Task: estimate the PBE result for ZrCrN2 (space group P4/mmm).
Answer: Drude plasma energy (in the basal plane) 6.134 eV, Drude plasma energy (along c) 5.428 eV, resistivity times mean free path, ρλ (mean over directions) 9.689 10⁻¹⁶ Ω m², resistivity times mean free path, ρλ (in the basal plane) 9.218 10⁻¹⁶ Ω m², resistivity times mean free path, ρλ (along c) 10.79 10⁻¹⁶ Ω m² and Poisson's ratio (Hill average) 0.233